(110) AlCuGe surface (F-43m), 8.1 Å thick / DFT-PBEsol / computed band gap: 0.00 eV
(11-20) HfNTi surface (P3m1), 6.2 Å thick / DFT-PBEsol / computed band gap: 0.00 eV
YBi3O4Se2 (Amm2) / DFT-PBEsol / computed band gap: 1.45 eV
(001) IrSnY surface (Pnma), 11.9 Å thick / DFT-HSE06 / computed band gap: 0.00 eV